BF2/Mo(111) was studied in RPBE//rev-vdW-DF2 (remark: the same calculation in rev-vdW-DF2 missed its lab check), where its formation energy relative to HF(g), BH3(g) and H2(g) equals -2.97 eV. Within r2SCAN+rVV10//rev-vdW-DF2, Ru(10-11)-adsorbed Ru(CH2C(CH)CH2)(CO)3 (remark: the same calculation in rev-vdW-DF2 missed its lab check) is found to have a formation energy referenced to solid Ru and gas-phase CH4, H2O and H2 of 6.58 eV. Within HISS, a self-trapped hole center in the peroxide configuration (q = +2) in a-InGaZnO4 (quench rate 3 K ps⁻¹) (within a few Å of a VBM O site (initial bond lengths: O–Ga 1.80 Å, O–Zn 1.91 and 1.98 Å), EF = E_CBM, vs. defect-free film) (remark: a learned potential made the glass; not checked against measurements, and a related check on crystals missed; one site in one model) is found to have a formation energy in charge state +2 of 4.65 eV. Within RPBE//rev-vdW-DF2, CH2OH adsorbed on Rh(111) already carrying 3.0 CH2CHCH2 adsorbates per square nanometre (surface cell area 1.01 nm²) (remark: the same calculation in rev-vdW-DF2 missed its lab check on clean surfaces) is found to have a formation energy relative to CH4(g), H2O(g) and H2(g) of 2.28 eV and a weakening of adsorption relative to the clean surface (positive if weaker) of 0.54 eV.